r²SCAN+rVV10 run on ScNiBi(110) [F-43m] on top of K2S(110) [Fm-3m] finished: work of separation = 0.87 J/m², shortest distance across = 2.26 Å, interface dipole = 2.63 eV
r²SCAN+rVV10 run on NbN(10-11) [P-6m2] on top of W(111) [Im-3m] finished: work of separation = 5.11 J/m², shortest distance across = 2.04 Å, contact potential = -0.71 eV
r²SCAN+rVV10 run on PtSe2(0001) [P-3m1] on top of Ta(110) [Im-3m] finished: work of separation = 2.24 J/m², shortest distance across = 2.55 Å, contact potential = 0.00 eV
r²SCAN+rVV10 run on SmRh(111) [Pm-3m] on top of Sb2Te2Se(0001) [R-3m] (remark: this method failed a lab check: work of separation) finished: work of separation = 1.74 J/m²